DFT results

[r²SCAN] Au6 Sn3 Sr2 (#189): DOS at EF with SOC = 0.42 per eV per atom
[r²SCAN + spin-orbit coupling] Ca3LaAs3 (P213): VB split-off energy = 0.23 eV, valence-band spin splitting = 0.00 meV, spin splitting of the conduction band = 0.00 meV